Calculated properties

rock-salt zirconium(IV) carbide, neutral carbon-site vacancy, Zr-rich limit, 32-atom supercell by DFT-PBEsol (remark: doubtful: it includes the strain energy of another functional's geometry) => defect formation energy -0.7 eV